Simulation summary

formula & symmetry & case & observed & functional & remark & result \\
\hline
Ba$_{2}$LuTaO$_{6}$ & I4/m, #87 & - & - & r²SCAN & - & magnetic moment per atom 0.00 μB/atom \\
Hf$_{2}$Ta$_{4}$Al$_{7}$ & R$\bar{3}$m, #166 & - & - & r²SCAN & - & calculated density 9.68 g/cm3; decomposition energy ΔE$_{d}$ (compound minus competing phases) 16 meV per atom; E$_{coh}$ per atom 5.75 eV/atom; electronic density of states at the Fermi level N(E$_{F}$) 0.57 per eV per atom \\
B-Ta$_{2}$O$_{5}$ & - & (111) surface plane & - & r²SCAN & - & surface formation energy 1.01 J m-2 \\
NiAs-type PtBi & P63/mmc & - & - & r²SCAN+rVV10 & - & calculated density 14.79 g/cm3; decomposition energy ΔE$_{d}$ (compound minus competing phases) -55 meV per atom; E$_{coh}$ per atom 4.60 eV/atom; electronic density of states at the Fermi level N(E$_{F}$) 0.44 per eV per atom \\
PbScAlS4 & C2/m & - & - & r²SCAN & - & calculated smallest direct gap 2.29 eV \\
BaNb$_{2}$O$_{6}$ & P$\bar{3}$, #147 & (01$\bar{1}$1) surface plane & - & r²SCAN & - & surface formation energy 0.58 J m-2 \\
NaCrF6 & P-1 & - & - & r²SCAN+U+rVV10 & the magnetic order is undecided & magnetic moment per atom 0.12 μB/atom \\
PmScO$_{3}$ & Pnma, #62 & - & - & r²SCAN & - & heat of formation -3.83 eV/atom \\
Cu2HgSnTe2Se2 & C2 & - & - & r²SCAN+rVV10 & - & incompressibility 57 GPa \\
Ca$_{10}$AgO$_{2}$(PO$_{4}$)$_{6}$ & P$\bar{3}$, #147 & - & - & HSE & - & calculated band gap E$_{g}$ 1.53 eV \\
ZnBe2O3 & Cmc21 & - & - & HSEsol & - & volume 8.0 Å^3/atom \\
LuInS$_{2}$ & R$\bar{3}$m, #166 & - & - & r²SCAN+rVV10 & - & volume 24.1 Å^3/atom \\
Ni$_{16}$GaSi$_{31}$ & R3m, #160 & - & - & r²SCAN & - & incompressibility 158 GPa \\
Ge7As & P-3m1 & - & - & HSE06 with spin-orbit coupling & - & calculated band gap E$_{g}$ 0.10 eV \\
TlCu$_{15}$ZnBe$_{7}$Ge$_{8}$Te$_{32}$ & P1, #1 & - & - & HSEsol & - & heat of formation -0.24 eV/atom \\
Sr2InAlO5 & Ima2 & (301) surface & - & r²SCAN & - & surface formation energy 1.31 J m-2 \\
Hf$_{16}$Ta$_{4}$TlC$_{16}$Sb$_{8}$ & P$\bar{3}$m1, #164 & - & - & r²SCAN+rVV10 & - & incompressibility 76 GPa \\
ordered In$_{2}$Se$_{0.5}$S$_{2.5}$ & Pmmn, #59 & - & - & HSE & - & calculated smallest direct gap 1.26 eV \\
Li2Fe2Mo3O12 & Pbcn & - & Li2Fe2Mo3O12 (Pnma): density = 4.19 g/cm³ (single crystal, X-ray density, X-ray diffraction) & r²SCAN+U & - & calculated density 3.50 g/cm3; decomposition energy ΔE$_{d}$ (compound minus competing phases) 24 meV per atom \\
GaCr3O6 & R3 & - & - & HSE & - & magnetic moment per atom 0.30 μB/atom \\
MgNiO2 & P4/mmm & - & - & r²SCAN+U & - & heat of formation -2.16 eV/atom \\
YZrRh$_{2}$ & Amm2, #38 & - & - & r²SCAN & - & calculated density 8.34 g/cm3; decomposition energy ΔE$_{d}$ (compound minus competing phases) 86 meV per atom; E$_{coh}$ per atom 5.96 eV/atom; electronic density of states at the Fermi level N(E$_{F}$) 0.64 per eV per atom \\
Rb2SnO2 & P212121 & - & - & r²SCAN & - & magnetic moment per atom 0.00 μB/atom \\
NaIrBi & I4/mmm & - & - & r²SCAN+rVV10 & - & magnetic moment per atom 0.00 μB/atom \\
HfAuIn & F$\bar{4}$3m, #216 & - & - & HSE & - & calculated band gap E$_{g}$ 0.59 eV \\
Mn23V2O50 & R-3 & - & - & r²SCAN+U+rVV10 & - & modulus of elasticity in shear 35 GPa; tensile modulus 86 GPa \\
GaAl$_{6}$Sb$_{7}$ & I$\bar{4}$m2, #119 & - & - & r²SCAN+rVV10 & - & calculated density 4.42 g/cm3; decomposition energy ΔE$_{d}$ (compound minus competing phases) 1 meV per atom; E$_{coh}$ per atom 3.45 eV/atom \\
PdAuBi$_{3}$ & P2$_{1}$/m, #11 & (001) surface plane & - & PET-MAD, on structures that it relaxed and DFT didn't & on (001), next to Bi and Pd & dissociative adsorption energy of H$_{2}$ with fragments on neighboring sites, relaxed and evaluated with a machine-learned potential 0.57 eV \\
Zr$_{3}$NbCu$_{8}$Si$_{8}$ & P4/mmm, #123 & - & - & r²SCAN & - & magnetic moment per atom 0.00 μB/atom \\
Ni2GaAl & P4/mmm & - & - & r²SCAN & - & magnetic moment per atom 0.00 μB/atom \\
Ba$_{15}$GdSc$_{16}$O$_{40}$ & Pm, #6 & - & - & r²SCAN & - & calculated density 5.31 g/cm3; decomposition energy ΔE$_{d}$ (compound minus competing phases) 37 meV per atom; E$_{coh}$ per atom 6.37 eV/atom \\
CuLa$_{3}$Se$_{7}$Sn & No. 173 & - & - & r²SCAN+rVV10 & - & magnetic moment per atom 0.00 μB/atom \\